Relaxed structures from a DFT study of N on O's site near the interface of SiO2 on the polar faces of Al0.25Ga0.75N

They can include metastable forms and reference structures, such as a clean host or a free molecule. Learned potentials proposed many of the starting structures, and made any amorphous part.

A periodic cell (Al40Ga118H12N151O145Si66, charge -1), relaxed in HSE06:
532
Lattice="11.0371 11.4701 0 -11.9201 11.4701 0 0.8757 -0.6175 24.9292" pbc="T T T"
N -2.985 7.177 0.496
N -9.177 8.837 0.456
N 2.301 8.836 0.451
N -3.425 18.647 0.488
N -6.857 11.061 0.602
N 4.623 11.061 0.596
N -2.077 4.156 0.691
N 3.294 5.713 0.726
N 0.161 6.444 0.714
N -6.057 7.93 0.7
N 5.422 7.929 0.694
N -2.517 15.626 0.692
N 2.853 17.184 0.729
N -0.28 17.913 0.715
N -5.681 16.361 0.751
N 5.797 16.36 0.752
N -1.164 21.032 0.849
N -1.108 1.133 0.936
N 1.033 3.392 0.857
N -0.723 9.562 0.851
N -3.696 10.319 0.857
N 7.783 10.319 0.851
N -10.039 11.883 0.877
N 1.441 11.881 0.875
N -1.549 12.603 0.939
N -4.697 13.372 0.879
N 6.781 13.373 0.875
N 0.593 14.861 0.859
N -7.787 14.162 0.962
N 3.691 14.162 0.96
Ga -1.185 7.711 1.24
Ga -7.386 9.297 1.228
Ga 4.094 9.297 1.222
Ga -1.626 19.182 1.238
Ga -0.326 4.697 1.346
Ga -3.451 5.406 1.258
Ga 1.921 7.032 1.273
Ga -4.26 8.509 1.317
Ga 7.22 8.509 1.31
Al -10.426 10.063 1.288
Al 1.054 10.062 1.286
Ga -8.176 12.316 1.326
Ga 3.304 12.315 1.322
Ga -0.766 16.167 1.347
Ga -3.891 16.878 1.254
Ga 1.48 18.501 1.276
Ga -2.469 2.392 1.412
Ga 2.786 3.971 1.433
Al 5.018 6.17 1.381
Al -1.992 10.853 1.444
Al 9.486 10.854 1.439
Ga -5.128 11.553 1.362
Ga 6.351 11.553 1.357
Ga -2.909 13.863 1.415
Ga 2.346 15.44 1.435
Al 4.577 17.64 1.385
Al 0.591 1.653 1.464
Al 0.151 13.122 1.465
Ga -6.012 14.639 1.508
Ga 5.466 14.638 1.508
N -3.446 5.45 3.244
N -1.206 7.721 3.215
N -7.373 9.227 3.226
N 4.106 9.227 3.22
N 1.102 9.982 3.202
N -3.886 16.92 3.24
N -1.647 19.19 3.212
N 0.661 21.453 3.203
N 0.626 1.645 3.324
N -0.312 4.691 3.288
N 5.005 6.218 3.278
N 1.971 7.014 3.256
N -4.321 8.484 3.262
N 7.158 8.483 3.254
N -2.035 10.795 3.314
N 9.443 10.794 3.308
N -5.147 11.558 3.308
N 6.331 11.56 3.302
N -8.195 12.324 3.293
N 3.285 12.326 3.29
N 0.185 13.115 3.326
N -0.751 16.161 3.289
N 4.564 17.689 3.283
N 1.53 18.484 3.259
N 2.806 3.998 3.363
N -2.947 13.876 3.355
N 8.53 13.877 3.35
N -6.012 14.676 3.417
N 5.467 14.677 3.416
N 2.366 15.469 3.366
Ga 1.028 3.437 3.949
Ga -2.09 4.209 3.929
Al 3.26 5.75 3.911
Ga 0.163 6.482 3.877
Ga -2.966 7.221 3.899
Al -6.057 7.988 3.871
Al 5.423 7.988 3.865
Al 2.384 8.759 3.883
Ga -0.696 9.5 3.864
Ga -3.819 10.274 3.92
Ga 7.658 10.274 3.914
Ga -6.907 11.02 3.924
Ga 4.574 11.02 3.921
Ga -9.973 11.798 3.881
Ga 1.509 11.798 3.879
Ga -1.596 12.594 3.931
Ga 9.88 12.594 3.928
Ga -2.53 15.682 3.928
Al -5.601 16.447 3.922
Al 5.877 16.446 3.927
Al 2.819 17.221 3.915
Ga -0.279 17.953 3.879
Ga -3.409 18.693 3.894
Al 1.941 20.23 3.888
Ga -1.14 20.971 3.862
Ga -4.711 13.344 3.973
Ga 6.768 13.343 3.972
Ga -7.8 14.126 3.95
Ga 3.681 14.126 3.953
Ga 0.588 14.908 3.95
N 3.231 5.756 5.809
N 0.184 6.453 5.847
N -2.957 7.247 5.848
N -6.065 8.026 5.78
N 5.413 8.026 5.771
N 2.402 8.739 5.806
N -0.705 9.513 5.809
N -9.986 11.81 5.822
N 1.496 11.811 5.821
N -5.597 16.444 5.814
N 5.882 16.443 5.819
N 2.79 17.228 5.814
N -0.256 17.923 5.848
N -3.399 18.716 5.841
N 1.96 20.21 5.811
N -1.148 20.982 5.804
N 0.992 3.445 5.874
N -2.04 4.214 5.871
N -3.857 10.309 5.874
N 7.619 10.309 5.863
N -6.882 11.008 5.885
N 4.596 11.009 5.88
N -1.602 12.583 5.863
N 9.874 12.584 5.855
N -4.731 13.31 5.904
N 6.749 13.309 5.902
N -7.808 14.12 5.885
N 3.673 14.121 5.888
N 0.553 14.915 5.878
N -2.48 15.686 5.87
Al 1.926 6.982 6.42
Al 4.142 9.254 6.446
Ga -2.048 10.781 6.448
Ga 9.426 10.783 6.443
Al 1.484 18.454 6.424
Ga 0.608 1.623 6.471
Ga 2.777 3.959 6.455
Al -0.298 4.697 6.452
Ga -3.401 5.463 6.519
Ga 5.01 6.249 6.499
Ga -1.177 7.744 6.46
Ga -4.306 8.507 6.498
Ga 7.173 8.509 6.494
Al -7.339 9.253 6.452
Ga 1.056 10.032 6.452
Al -5.157 11.557 6.484
Al 6.324 11.557 6.485
Ga -8.226 12.311 6.478
Ga 3.257 12.312 6.479
Ga 0.175 13.093 6.471
Ga -2.939 13.869 6.456
Ga 8.539 13.864 6.464
Ga -6.026 14.659 6.488
Ga 5.458 14.655 6.495
Ga 2.34 15.43 6.458
Al -0.738 16.169 6.452
Ga -3.843 16.936 6.515
Ga 4.569 17.718 6.506
Ga -1.621 19.216 6.458
Ga 0.607 21.502 6.457
N -0.3 4.669 8.33
N 1.927 6.961 8.319
N -0.738 16.138 8.333
N 1.487 18.434 8.324
N 0.641 1.58 8.405
N 2.808 3.919 8.385
N -1.204 7.772 8.402
N 7.13 8.479 8.447
N -7.305 9.23 8.363
N 4.176 9.231 8.353
N 1.066 10.094 8.412
N -2.041 10.767 8.381
N 9.428 10.768 8.364
N -5.162 11.577 8.376
N 6.316 11.579 8.372
N -8.251 12.354 8.428
N 3.228 12.357 8.429
N 0.207 13.048 8.41
N -2.944 13.854 8.371
N 8.535 13.851 8.376
N -6.058 14.697 8.439
N 5.426 14.696 8.446
N 2.37 15.392 8.39
N -1.65 19.239 8.397
N 0.614 21.563 8.417
N -3.446 5.444 8.466
N 5.058 6.243 8.486
N -4.347 8.481 8.459
N -3.889 16.911 8.462
N 4.618 17.716 8.496
Ga 0.115 6.461 8.935
Ga 2.384 8.761 8.909
Al -7.808 14.146 8.937
Al 3.677 14.147 8.941
Ga -0.329 17.938 8.936
Ga 1.934 20.235 8.916
Ga 1.025 3.39 9.032
Ga -2.065 4.159 9.018
Ga 3.275 5.683 9.025
Ga -3.822 10.282 8.998
Ga 7.659 10.282 9.013
Ga -6.921 11.039 9.021
Ga 4.564 11.04 9.02
Al -9.976 11.844 9.029
Al 1.514 11.838 9.04
Ga -1.612 12.572 8.968
Ga 9.86 12.556 8.998
Ga -4.714 13.38 9.018
Ga 6.772 13.37 9.038
Ga 0.591 14.863 9.03
Ga -2.507 15.637 9.013
Ga 2.833 17.158 9.033
Ga -2.967 7.237 9.104
Al 5.421 8.007 9.144
Ga -0.7 9.537 9.072
Al -5.602 16.421 9.133
Al 5.879 16.419 9.14
Ga -3.414 18.711 9.1
Ga -1.174 21.015 9.08
Al -6.059 8.008 9.153
N 2.357 8.687 10.84
N -7.838 14.189 10.774
N 3.647 14.195 10.777
N -2.048 4.109 10.921
N 0.153 6.488 10.855
N -3.786 10.292 10.912
N 7.683 10.279 10.902
N -1.621 12.587 10.868
N 9.859 12.569 10.878
N -2.488 15.574 10.92
N -0.288 17.955 10.855
N 1.908 20.168 10.857
N 0.991 3.318 10.969
N 3.2 5.721 11.004
N -2.946 7.242 11.041
N -6.949 11.021 11.003
N 4.519 11.019 10.995
N -9.939 11.858 10.972
N 1.545 11.856 10.987
N -4.666 13.384 10.964
N 6.82 13.373 10.986
N 0.552 14.78 10.971
N 2.758 17.199 11.015
N -3.395 18.705 11.033
N -1.128 21.044 11.047
N -6.137 8.08 11.139
N 5.328 8.069 11.12
N -0.65 9.581 11.066
N -5.609 16.398 11.092
N 5.871 16.399 11.098
Al 1.874 6.952 11.161
Al 1.427 18.429 11.175
Ga -0.288 4.668 11.524
Ga -2.045 10.831 11.531
Ga -5.132 11.584 11.51
Ga 6.359 11.558 11.536
Ga -8.138 12.456 11.464
Ga 3.359 12.462 11.475
Al 0.108 13.012 11.541
Al -2.899 13.841 11.541
Ga -0.723 16.145 11.51
Ga 0.676 21.525 11.481
Al 0.531 1.548 11.558
Ga 2.741 3.891 11.642
Al 3.946 9.332 11.644
Ga 1.18 10.046 11.563
Al 8.605 13.828 11.565
Ga -6.104 14.55 11.574
Ga 5.389 14.541 11.582
Ga 2.308 15.361 11.644
Ga -3.316 5.401 11.664
Ga -1.146 7.736 11.73
Ga -4.261 8.541 11.678
Ga 7.206 8.547 11.682
Al -7.541 9.337 11.675
Ga 9.397 10.828 11.716
Ga -3.76 16.881 11.659
Ga -1.603 19.222 11.723
Ga 4.97 6.22 11.788
Ga 4.532 17.687 11.796
O -6.825 13.477 13.033
O 4.642 13.478 13.04
O -8.671 9.693 13.139
O 2.666 9.712 13.1
O 0.298 1.037 13.188
O -2.08 2.228 13.243
H 2.808 3.795 13.166
H -0.938 7.868 13.247
O -0.198 12.434 13.161
O -2.604 13.608 13.232
H 2.356 15.251 13.168
H -1.384 19.292 13.241
O -0.107 5.175 13.251
O 6.376 11.285 13.291
O -4.983 11.396 13.278
O -0.531 16.593 13.251
O -2.791 5.272 13.383
O -3.943 8.925 13.444
O -3.218 16.706 13.372
O 7.437 8.854 13.453
O 4.97 6.048 13.616
N 9.1 11.014 13.632
O 4.537 17.536 13.625
O -2.384 11.048 13.692
Si 9.868 12.53 13.929
Si -1.615 12.559 13.933
Si -3.964 10.419 14.019
Si 7.525 10.384 14.003
Si -1.402 5.252 14.191
Si -1.831 16.695 14.18
Si -6.702 13.745 14.643
O 3.289 7.705 14.663
Si -8.413 9.253 14.717
Si 2.985 9.28 14.686
Si 4.78 13.736 14.651
O 2.825 19.134 14.722
O -5.52 14.874 14.796
O 5.933 14.898 14.797
O 4.329 10.092 14.944
Si 4.15 6.36 14.965
O -7.015 9.976 15.008
Si 3.712 17.803 14.981
O -8.17 14.194 15.149
O 3.01 5.233 15.246
O -1.41 6.58 15.165
O 3.297 14.146 15.164
O -1.745 15.462 15.22
O 2.583 16.657 15.236
O -1.815 18.004 15.168
O -1.293 4.051 15.256
O -0.837 1.478 15.474
O 6.918 10.437 15.541
O -6.314 12.472 15.546
O -1.288 12.92 15.472
O -4.498 10.515 15.552
O 5.212 12.493 15.567
O 1.172 3.248 15.687
O 0.726 14.68 15.689
Si 2.7 3.751 15.819
O 1.831 9.525 15.798
O -9.558 9.565 15.824
Si 5.399 10.912 15.834
Si 2.261 15.188 15.825
O -3.728 5.579 15.918
Si -6.048 10.921 15.877
O -4.15 17.043 15.904
Si -0.397 2.951 15.992
Si -0.841 14.407 16.002
Si -4.78 15.533 16.084
Si 6.692 15.53 16.087
O -6.41 6.533 16.345
O 5.066 6.561 16.331
Si -2.538 6.664 16.297
Si -2.956 18.128 16.285
O 8.663 8.25 16.525
O -2.864 8.256 16.556
O -0.59 9.655 16.679
O 7.72 14.472 16.74
O -0.974 21.119 16.652
O -3.767 14.466 16.756
Si 0.945 9.386 17.16
O -5.969 15.73 17.17
O 5.514 15.709 17.191
Si 0.553 20.869 17.157
Si 9.492 9.391 17.338
O 4.924 10.576 17.344
O 2.996 3.788 17.389
Si -2.034 9.382 17.385
O -6.472 10.606 17.394
O 2.533 15.25 17.396
O -0.829 3.049 17.571
O 8.624 10.733 17.628
O -1.28 14.506 17.571
Si 5.605 5.759 17.666
O -2.004 6.176 17.748
O -2.9 10.725 17.686
Si 5.167 17.207 17.683
O -2.438 17.634 17.74
O 1.062 7.935 17.922
O 0.663 19.412 17.916
Si -2.378 2.955 18.068
Si -2.829 14.426 18.085
O -10.023 10.539 18.237
O 1.434 10.531 18.221
O -4.547 6.26 18.515
O 6.934 6.272 18.496
Si 3.143 4.611 18.743
O 4.401 5.636 18.728
O 3.957 17.092 18.738
Si 2.695 16.073 18.751
O -2.028 20.381 18.841
Si -3.031 5.762 18.928
O -1.617 8.9 18.878
Si -6.509 11.033 18.945
Si 4.956 11.01 18.892
O -3.011 13.056 18.899
O 8.458 13.051 18.871
Si -3.475 17.242 18.919
O 1.839 5.542 18.969
Si -3.435 11.514 19.018
Si 8.047 11.503 18.952
O 1.398 17.012 18.98
O -2.868 4.153 19.065
O -7.419 12.368 19.123
O 4.064 12.355 19.111
O -3.315 15.631 19.071
O 6.477 11.399 19.184
Si 1.388 7.062 19.274
O -5.002 11.436 19.286
Si 0.958 18.54 19.274
Si 1.259 11.088 19.745
O 3.397 3.435 19.811
O -7.014 9.739 19.805
O 4.468 9.728 19.785
Si -10.221 11.096 19.757
O 2.954 14.893 19.811
O 2.115 1.173 19.972
O 2.618 7.81 20.005
O 1.674 12.636 19.95
O 2.185 19.28 20.019
Si -8.327 13.329 20.079
Si 3.156 13.314 20.067
Si -1.507 9.833 20.205
Si 9.969 9.839 20.172
O -0.267 10.853 20.179
O 11.207 10.865 20.178
O -2.554 6.48 20.291
O 0.114 6.879 20.282
O -2.787 10.792 20.317
O 8.678 10.784 20.263
O -2.997 17.962 20.279
O -0.327 18.366 20.272
Si -8.198 9.107 20.721
Si 3.286 9.102 20.705
O -9.325 10.26 20.808
O 2.162 10.258 20.793
Si -1.722 18.599 21.048
Si -1.279 7.115 21.061
O -1.408 8.707 21.339
O -1.866 20.189 21.315
O -7.571 13.367 21.503
O 3.903 13.353 21.495
O -6.133 11.219 22.115
O 5.351 11.215 22.106
O -7.833 8.66 22.247
O 3.643 8.656 22.234
O -1.378 6.459 22.573
Si -6.675 12.637 22.604
Si 4.805 12.631 22.597
O -1.82 17.938 22.559
O 5.361 4.205 23.234
O -5.328 8.638 23.182
O 6.148 8.637 23.178
O 4.919 15.675 23.236
O 0.002 4.286 23.297
O 1.568 7.312 23.256
O -0.441 15.76 23.296
O 1.126 18.784 23.261
O -1.265 1.923 23.388
O -2.696 4.101 23.394
O 2.764 4.705 23.353
O -4.076 6.26 23.41
O 7.404 6.26 23.403
O -5.483 13.418 23.381
O -1.704 13.394 23.388
O 5.993 13.416 23.374
O -3.136 15.573 23.393
O 2.323 16.176 23.355
O 1.551 0.874 23.519
Ga -5.457 10.376 23.545
Ga 6.025 10.375 23.539
O 1.11 12.343 23.52
O 4.682 6.615 23.554
O -2.743 8.332 23.579
O 8.734 8.333 23.573
Si 2.712 8.379 23.552
O -1.142 10.35 23.643
O 10.341 10.348 23.641
O -3.714 10.907 23.594
O 7.768 10.907 23.587
O 4.241 18.086 23.559
Si 2.269 19.851 23.561
Ga 1.201 5.572 23.689
Si -2.52 6.747 23.686
O -9.455 9.865 23.686
O 2.025 9.864 23.679
O -7.794 12.139 23.745
O 3.687 12.132 23.74
Ga -4.898 15.192 23.732
Ga 6.58 15.188 23.731
Ga 0.761 17.044 23.691
Si -2.96 18.219 23.677
Si -1.266 3.465 23.805
Si 6.155 7.236 23.85
Si -1.706 14.936 23.805
Ga -0.195 0.592 23.886
Si 4.212 5.08 23.856
Si -5.324 7.237 23.855
Ga -0.636 12.063 23.89
Si 3.771 16.551 23.858
Si -2.612 9.855 24.02
Si 8.869 9.855 24.014
Si -9.196 11.417 24.05
Si 2.284 11.414 24.047
H 1.936 2.754 24.763
H 0.098 9.044 24.762
H -3.859 12.723 24.785
H 7.619 12.725 24.781
H 1.497 14.224 24.765
H -0.341 20.514 24.76
H -6.818 13.579 24.879
H 4.659 13.58 24.876
